Simulation summary

Crystal; Space group; Functional; Result
F6 Ir1 Ra1; R-3m; DFT (r2SCAN); "size of the spin moment per iridium atom with spin-orbit interaction included 0.05 μB; total spin magnetic moment with spin-orbit coupling 0.09 μB per formula unit"
Br5 In1 Pu1; P-1; r²SCAN+rVV10; "size of the spin moment per indium atom with spin-orbit interaction included 0.24 μB; size of the spin moment per plutonium atom with spin-orbit interaction included 4.66 μB"
double perovskite La2NiIrO6; -; DFT (r2SCAN); "size of the spin moment per iridium atom with spin-orbit interaction included 0.21 μB; total spin magnetic moment with spin-orbit coupling 2.03 μB per formula unit"
Ir1 Mg1 O6 Sr3; R-3c; DFT (r2SCAN); "size of the spin moment per iridium atom with spin-orbit interaction included 0.12 μB; total spin magnetic moment with spin-orbit coupling 0.23 μB per formula unit"
NiPt5Bi; P4/mmm; DFT (r2SCAN); "size of the spin moment per nickel atom with spin-orbit interaction included 1.20 μB; size of the spin moment per platinum atom with spin-orbit interaction included 0.11 μB"
Ag1 O8 P2 Pu1; P-1; r²SCAN+U; "size of the spin moment per silver atom with spin-orbit interaction included 0.49 μB; size of the spin moment per plutonium atom with spin-orbit interaction included 3.40 μB"
Co1 Ir1 La1 O6; P312; r²SCAN+U; "size of the spin moment per iridium atom with spin-orbit interaction included 0.99 μB; size of the spin moment per oxygen atom with spin-orbit interaction included 0.17 μB"
Cl6 Ir1 Sr1; C2/m; r²SCAN+rVV10; "size of the spin moment per iridium atom with spin-orbit interaction included 0.25 μB; total spin magnetic moment with spin-orbit coupling 0.53 μB per formula unit"
Cd1 Mg2 O6 Pu1; R3; r²SCAN+U; "size of the spin moment per plutonium atom with spin-orbit interaction included 0.00 μB; total spin magnetic moment with spin-orbit coupling 0.00 μB per formula unit"
Ir(SO4)2; C2/m; r²SCAN+rVV10; size of the spin moment per iridium atom with spin-orbit interaction included 0.30 μB
Ag6IrF12; R-3; DFT (r2SCAN); "size of the spin moment per iridium atom with spin-orbit interaction included 0.10 μB; total spin magnetic moment with spin-orbit coupling 2.02 μB per formula unit"
Br6 Ca1 Ir1; C2/m; r²SCAN+rVV10; "size of the spin moment per iridium atom with spin-orbit interaction included 0.30 μB; total spin magnetic moment with spin-orbit coupling 0.59 μB per formula unit"
Ir1 Na2 O6 Te1; R3; DFT (r2SCAN); "size of the spin moment per iridium atom with spin-orbit interaction included 0.32 μB; total spin magnetic moment with spin-orbit coupling 0.48 μB per formula unit"
Mn1 Pa1 Ra3 S6; R-3c; r²SCAN+rVV10; size of the spin moment per protactinium atom with spin-orbit interaction included 0.85 μB
Cl4 I2 K2 Np1; C2/m; r²SCAN+rVV10; size of the spin moment per neptunium atom with spin-orbit interaction included 2.75 μB
Ag1 Cu1 Ir1 O4; Imma; DFT (r2SCAN); "size of the spin moment per iridium atom with spin-orbit interaction included 0.23 μB; total spin magnetic moment with spin-orbit coupling 0.03 μB per formula unit"